We ran r²SCAN on the Ni interstitial complexed with Sn on a lattice site in diamond cubic elemental silicon (remark: Sn_Si–Ni_i(0) is lower with its parts further apart) and found that its (0/+) thermodynamic transition level above the valence band edge is -0.06 eV.
When Cl replacing O in Pr5Si2O8(SeO3)3F (P-1) (Wyckoff site 2i, x = 0.36, y = 0.67, z = 0.09) is calculated with HSE (remark: 4f levels left out), the (0/+) thermodynamic transition level above the valence band edge is 2.24 eV, the (0/+) thermodynamic transition level below the conduction band edge is 3.34 eV, the (−/0) thermodynamic transition level above the valence band edge is 2.94 eV and the (−/0) thermodynamic transition level below the conduction band edge is 2.64 eV.